DFT results

According to DFT (r2SCAN), Mo at the (21-31) twin boundary in hcp Ru (most stable site, one solute atom per 0.93 nm²) has a distance from the Mo solute to the nearest Ru atom of 2.46 Å, a Bader charge on the Mo solute atom of 0.87 e, a Hirshfeld magnetic moment of the Mo solute of 0.00 μ_B and a Mo solute Voronoi volume of 15.9 Å³.